DFT results

PBEsol gives a 2D sheet of InBiSe2Te (ε_biax = -1% in plane) an energy relative to the unstrained cell of 1.962 meV/atom and a mean in-plane stress, positive in tension of -0.910 N/m.

MACE-MPA-0 (machine-learned potential) predicts that NiCoRu [C2/m] (+3% uniaxial deformation along [010]) has an energy relative to the unstrained cell of 7.653 meV/atom and a uniaxial stress, positive in tension of 6.475 GPa.

MACE-MPA-0 (machine-learned potential) predicts that Al2AsSb [F-43m] (biaxially strained by -0.5% in the (001) plane) has an energy relative to the unstrained cell of 0.321 meV/atom and a mean in-plane stress, positive in tension of -0.393 GPa.

Buckingham (force field) gives anatase TiO2 (biaxially strained by -1.5% in the (001) plane) an energy relative to the unstrained cell of 7.016 meV/atom and a mean in-plane stress, positive in tension of -6.692 GPa.

PBEsol predicts that AlGa3O6 [Cm] (biaxially strained by -1.5% in the (001) plane) has an energy relative to the unstrained cell of 5.261 meV/atom and a mean in-plane stress, positive in tension of -4.799 GPa.

PBEsol gives Bi4P2Te5Se [P3m1] (biaxially strained by -1% in the (10-10) plane) an energy relative to the unstrained cell of 1.513 meV/atom and a mean in-plane stress, positive in tension of -0.838 GPa.

LDA predicts that Ga2SbAs [P-4m2] (strained +2.25% in shear between [100] and [001]) has an energy relative to the unstrained cell of 1.811 meV/atom and a shear stress of 1.036 GPa.

PBEsol gives Li6PBi [P-6m2] (biaxially strained by -1.5% in the (0001) plane) an energy relative to the unstrained cell of 2.595 meV/atom and a mean in-plane stress, positive in tension of -1.628 GPa.

PBE+D3(BJ) predicts that TeSe11 [C2] ((001)-plane biaxial strain: +2.4%, cell clamped out of plane) has an energy relative to the unstrained cell of 3.511 meV/atom and a mean in-plane stress, positive in tension of 0.934 GPa.

MACE-MPA-0 (machine-learned potential) predicts that Mg2GeSiN4 [Pc] (strained +3% in shear between [100] and [010]) has an energy relative to the unstrained cell of 2.496 meV/atom and a shear stress of 2.311 GPa.

EAM (force field) gives TiMoCoAl [Pmmm] (+3% biaxial strain in the (010) plane, other dimensions held) (remark: doubtful: it relaxed to a cell whose proportions differ from the given one's by over 8%) an energy relative to the unstrained cell of 22.86 meV/atom and a mean in-plane stress, positive in tension of 7.291 GPa.

PET-OMAD-S (machine-learned potential) gives Al3Ga [C2/m] (biaxially strained by +3% in the (001) plane) an energy relative to the unstrained cell of 8.420 meV/atom and a mean in-plane stress, positive in tension of 2.516 GPa.